Simulation summary

- Ga dangling bond with N_3 back-bonding and an added F, near the Si3N4-on-GaN(1-100) interface, 0.6 Å into the GaN from interface 1: TASK (remark: one site in one model; a metastable level in HSE06; a lower structure may be missing; the passivant also bonds to other atoms; the carrier is trapped on other atoms nearby; the same calculation in HSE06 missed its lab check) E_t − E_v (+1/0), GaN 0.76 eV
- an O vacancy with added H near the interface of Al2O3 on GaN(0001), 1.1 Å into the amorphous Al2O3 from interface 2, the N face, (000-1), of GaN against Al2O3: DFT (r2SCAN) (remark: one site in one model; one charge is only metastable; the passivant doesn't stay bonded at the defect; the defect moves or rebonds away from this site; includes a wider rearrangement of the stack; its depth differs with its charge; the same calculation in HSE06 missed its lab check) E_t − E_v (+3/+2), GaN 3.05 eV
- interfacial N-vacancy–H complex in the coherently strained Al0.25Ga0.75N/GaN(0001) heterostructure, 1.6 Å into the Al0.25Ga0.75N from interface 2, the N face, (000-1), of GaN against Al0.25Ga0.75N: HISS (remark: one site in one model; a metastable level in HSE06; the same calculation in HSE06 missed its lab check) E_t − E_v (+1/0), GaN 2.48 eV
- V_Ga near the SiO2/GaN interface on the polar faces of GaN, 3.3 Å into the GaN from interface 1, the Ga face, (0001), of GaN against SiO2, at a site bonded to 4 N: hybrid DFT (HSE06) (remark: one site in one model; a metastable level; the defect moves or rebonds away from this site; this method missed its lab check) E_t − E_v (+3/0), GaN 0.81 eV
- near-interface H_i at the GaN(0001)/HfO2 interface, 4.6 Å into the amorphous HfO2 from interface 2, the N face, (000-1), of GaN against HfO2, bonded to 1 O at charge +1, bonded to 3 Hf at charge -1: DFT (r2SCAN) (remark: one site in one model; one charge is only metastable; the H stays a proton, with its electrons on the stack's own atoms; not converged with the cell's size; the same calculation in HSE06 missed its lab check) E_t − E_v (+1/0), GaN 3.14 eV
- an O vacancy with 2 N in place of 2 O beside it near the interface of Al2SiO5 on GaN(0001), 0.8 Å into the amorphous Al2SiO5 from interface 1, the Ga face, (0001), of GaN against Al2SiO5: TASK (remark: one site in one model; a metastable level in HSE06; involves a charge at which two N have bonded as N2 or its anion; the defect moves or rebonds away from this site; includes a wider rearrangement of the stack; an unsure charge correction; the same calculation in HSE06 missed its lab check) E_t − E_v (+3/+2), GaN 1.88 eV